An O atom (bonded to Mo; one of 2 alike) of gaseous dichlorodioxomolybdenum (MoO2Cl2) (in the isolated-molecule limit) was studied in r2SCAN ΔSCF on r2SCAN+rVV10 geometries (remark: its lab check passed, but lacked some of these elements), where its O 1s XPS binding energy on the vacuum scale with single-line experimental calibration equals 538.39 eV, its ΔBE(O 1s) vs. gas-phase H2O (reference O bonded to 2 H) equals -1.51 eV, its initial-state part of BE(O 1s) − BE(1s of O bonded to 2 H in H2O gas) equals 1.63 eV and its final-state contribution to the O 1s core-level shift relative to O bonded to 2 H in gas-phase H2O equals -3.14 eV.

Within LDA, zinc-doped Hf0.5Zr0.5O2 in the polar Pca2_1 phase, Zn on 3.12% of cation sites with compensating V_O on 1.56% of O sites (Zr16Hf15ZnO63 SQS (one configuration), (001) film, in-plane strain 0% biaxial, single domain, long axis labelled 1, polarization axis labelled 3 with its sense taken from the fluorite parent) (remark: not checked against measurements) is found to have a second-order elastic constant C44 of 83 GPa, a second-order elastic constant C55 of 86 GPa and a second-order elastic constant C66 of 123 GPa.

a bilayer of H-WSTe (Te-W-S from the bottom) on MoSe2 midway between AbA BcB and AbA CaC stacking (stacking sequence read from the bottom up, capital letters denote anions, lattice-matched by strain) was studied in HSE06-D3(BJ) on r2SCAN+rVV10 geometries (remark: not checked against measurements; sensitive to the layer spacing, which this method didn't relax), where its total energy minus that of the AbA BcB stacking sequence equals 20.64 meV per unit cell.

A Si atom (in H8NSi3; bonded to 3 H and N; one of 2 alike) of the adsorbed product of the step O-H* + SiH3(NSi2H6) → O-SiH2(NSi2H6)* + H2 on non-crystalline SiO2 carrying 4.1 OH per nm² of surface (areal coverage of 0.69 per square nanometer) was studied in PBEsol ΔSCF on r2SCAN+rVV10 geometries (remark: its lab check passed, but had no case like this; one small patch, and a learned potential made the glass; the surface is metastable, as it has a lower form; the product may have lower forms), where its Si 2p3/2 binding energy (referenced to the vacuum level of the adsorbate-free surface, calibrated to one measured line) equals 106.55 eV and its Si 2p3/2 CLS relative to the substrate component equals -2.04 eV.

A Co_Si center in 4H-silicon carbide (at the h site of Si, total magnetic moment 3 μ_B for q = 0 and 4 μ_B for q = -1, metastable configuration for q = 0) was studied in r2SCAN (remark: the spin is unsure; this method missed its lab check), where its acceptor ionization energy (0/-) equals 0.81 eV and its transition level ε(0/-) measured down from the CBM equals 1.79 eV.

Within r2SCAN, an O atom (bonded to 2 Ga and 1 Zn; 2.42 Å from the defect) at an O vacancy holding two H (charge 0; as two H on metals; the missing O was bonded to 1 Ga and 3 Zn; nearest metals Zn at 1.6 Å, Ga at 1.9 Å, Zn at 1.9 Å, Zn at 3.0 Å and Zn at 3.2 Å) in amorphous Ga-Zn mixed oxide with a molar Ga-to-Zn ratio of 1:2 (remark: such values missed their lab check; a learned potential made the glass) is found to have a ¹⁷O quadrupolar coupling constant C_Q of -4.59 MHz and a quadrupole asymmetry parameter η of 0.67.

4H-SiC (P63mc) with In on 6.25% of the Si sites (3.0×10²¹ cm⁻³) (periodic array of neutral dopants, site beside 4 C (hexagonal), at the undoped r2SCAN lattice, site symmetry 3m, no spin-orbit coupling) was studied in HSE06 on r2SCAN geometries (remark: not checked against measurements; another form is close in energy, and other methods may prefer it; its carriers are neither clearly free nor bound; the valence band edge is ill-defined), where its doping-induced energy shift of the lowest VBM sublevel, majority spin equals -0.340 eV, its share of the majority-spin VBM spectral weight carried by the lowest split level equals 41 %, its shift of the second-lowest majority-spin VBM-derived level upon doping equals 0.330 eV and its spectral weight of the second-lowest VBM-derived level (majority spin) equals 51 %.

A Zn atom (bonded to 4 O at 1.94 to 2.05 Å) in amorphous InGaZnO4 (cooled at 3 K/ps) (defect-free, quenched sample 8) was studied in LAK on r2SCAN geometries (remark: such values missed their lab check; a learned potential made the glass), where its zinc-67 quadrupolar coupling C_Q equals 19.2 MHz.